crystal & symmetry & case & functional & product of bulk resistivity and electron mean free path for current along a, with constant mean free path [×10⁻¹⁶ Ω m²] & ρ₀λ product along c (constant mean free path approximation) [×10⁻¹⁶ Ω m²] & resistivity-mean free path product ρλ in the constant-λ approximation (from the orientationally averaged conductivity) [×10⁻¹⁶ Ω m²] \\
\hline
calcium palladium antimonide Ca$_2$Pd$_3$Sb$_4$ & I4/mmm, no. 139 & r²SCAN geometry & HSE06 hybrid DFT & 14.4 & 111 & 20.3 \\